{"formula": "Y2ThGe4Si8O4", "sg": "#166", "xc": "DFT-r2SCAN", "modulus of rigidity [GPa]": 68, "Young's modulus E [GPa]": 168}
{"formula": "D019 Ti3In", "xc": "DFT-r2SCAN", "modulus of rigidity [GPa]": 49, "Young's modulus E [GPa]": 130}
{"formula": "CaGaC3", "sg": "P6/mmm", "xc": "DFT-r2SCAN", "modulus of rigidity [GPa]": 81, "Young's modulus E [GPa]": 198}
{"formula": "CsRbMgCd2Te4", "sg": "#46", "xc": "r2SCAN+rVV10", "modulus of rigidity [GPa]": 10, "Young's modulus E [GPa]": 25}
{"formula": "Mg3VS4", "sg": "#187", "xc": "r2SCAN+rVV10", "modulus of rigidity [GPa]": 59, "Young's modulus E [GPa]": 143}
{"formula": "CrMoO3", "sg": "R3c", "xc": "r2SCAN+U", "modulus of rigidity [GPa]": 87, "Young's modulus E [GPa]": 231}
{"formula": "TiTaO4", "sg": "#35", "xc": "DFT-PBEsol", "modulus of rigidity [GPa]": 96, "Young's modulus E [GPa]": 252}
{"formula": "Nb2MoB6", "sg": "#166", "xc": "DFT-r2SCAN", "modulus of rigidity [GPa]": 191, "Young's modulus E [GPa]": 473}
{"formula": "InAl4Sb5", "sg": "I-4", "xc": "r2SCAN+rVV10", "modulus of rigidity [GPa]": 30, "Young's modulus E [GPa]": 76}
{"formula": "Tm5S7", "sg": "#12", "xc": "DFT-r2SCAN", "modulus of rigidity [GPa]": 45, "Young's modulus E [GPa]": 117}
{"formula": "Cd5P2I4", "sg": "#21", "xc": "r2SCAN+rVV10", "modulus of rigidity [GPa]": 11, "Young's modulus E [GPa]": 30}
{"formula": "Si19C4", "sg": "#218", "xc": "DFT-r2SCAN", "modulus of rigidity [GPa]": 66, "Young's modulus E [GPa]": 164}
{"formula": "NaCl-type TmS", "xc": "r2SCAN+rVV10", "modulus of rigidity [GPa]": 54, "Young's modulus E [GPa]": 139}
{"formula": "Sc9Ti3Mo8Ge4Si12", "sg": "Pm", "xc": "DFT-r2SCAN", "modulus of rigidity [GPa]": 101, "Young's modulus E [GPa]": 249}
{"formula": "BaSnO2", "sg": "P21/c", "xc": "DFT-r2SCAN", "modulus of rigidity [GPa]": 25, "Young's modulus E [GPa]": 66}
{"formula": "Ba2Ca2Zn3As3F5", "sg": "#166", "xc": "DFT-r2SCAN", "modulus of rigidity [GPa]": 33, "Young's modulus E [GPa]": 85}
{"formula": "Sc3SiTe2", "sg": "C2/m", "xc": "DFT-r2SCAN", "modulus of rigidity [GPa]": 45, "Young's modulus E [GPa]": 111}
{"formula": "Fe2AlGe2", "sg": "#156", "xc": "r2SCAN+rVV10", "modulus of rigidity [GPa]": 63, "Young's modulus E [GPa]": 156}
{"formula": "FeTe", "sg": "#67", "xc": "DFT-r2SCAN", "modulus of rigidity [GPa]": 13, "Young's modulus E [GPa]": 30}
{"formula": "GeSiN2", "sg": "#33", "xc": "DFT-r2SCAN", "modulus of rigidity [GPa]": 81, "Young's modulus E [GPa]": 206}
{"formula": "ScTiCuAl4Si", "sg": "#25", "xc": "DFT-r2SCAN", "modulus of rigidity [GPa]": 77.3, "Young's modulus E [GPa]": 188}
{"formula": "Cs2W6Br3Cl11", "sg": "R3", "xc": "DFT-r2SCAN", "modulus of rigidity [GPa]": 3, "Young's modulus E [GPa]": 8}
{"formula": "CuSbTe2", "sg": "P3m1", "xc": "DFT-r2SCAN", "modulus of rigidity [GPa]": 24, "Young's modulus E [GPa]": 62}
{"formula": "TiTa7", "sg": "#166", "xc": "DFT-PBEsol", "modulus of rigidity [GPa]": 59, "Young's modulus E [GPa]": 161}